DFT results

crystal & symmetry & method & volume [Å³/atom] \\
\hline
TlSmS2 & R-3m & r2SCAN+rVV10 & 27 \\